Simulation summary

Within LAK on r2SCAN geometries, an O atom (bonded to 2 Ga and 2 Zn; 2.75 Å from the defect) at an O vacancy holding two H (charge +2; as one H on metal and a hydroxyl; the missing O was bonded to 2 Ga and 1 Zn; nearest metals Ga at 2.0 Å, Zn at 2.1 Å, Ga at 2.5 Å, Ga at 3.1 Å and In at 3.4 Å) in a-InGaZnO4 (remark: such values missed their lab check; a learned potential made the glass) is found to have a nuclear quadrupole coupling constant C_Q of ¹⁷O of 4.05 MHz.

Within PBEsol on r2SCAN geometries, amorphous TaC with one Ta atom replaced by Zn (site average) (remark: not checked against measurements; a learned potential made the glass) is found to have a substitutional defect formation energy (bulk Zn and bulk Ta reservoirs) of 2.87 eV.

The etch step *HfF4 + *O + HF(g) + H2O(g) → *HfF4-F + *O-H + H2O(g) (HF splitting its H-F bond over HfF4 and O, with H2O as the proton's relay) on amorphous HfO2 with 6.7 F/nm² (initial Hf site coordination: 3 O at 1.96/2.03/2.03 Å + 4 F at 2.16/2.18/2.25/2.43 Å, A_cell = 1.19 nm²) was studied in rev-vdW-DF2//r2SCAN+rVV10 (remark: not checked against measurements; a barrierless path may exist; a higher saddle may lie on the way; one patch of a glass that a learned potential made; one site of one small amorphous model; other bonds change too; the saddle covers only a later part of the step; the surface is metastable, as it has a lower form), where its effective activation energy Ea,eff (largest uphill climb from any state to a later one, desorption included) equals 0.58 eV.

Within ωB97M-V/SMD//B3LYP-D4, the third intermediate in the aqueous cleavage of the Si-O bond of Si(NH2)3-OSiH3 (a cluster model of silicon oxynitride) by acid hydrolysis with H3O⁺ (3 further explicit waters, etchant at 1 mol/L, associative path; at this point: adduct) is found to have a Wiberg index of the scissile Si–O bond to the leaving group of 0.58, a net atomic charge of the silicon centre from intrinsic atomic orbitals of 1.78 e and an IAO atomic charge on the departing O atom of -1.04 e.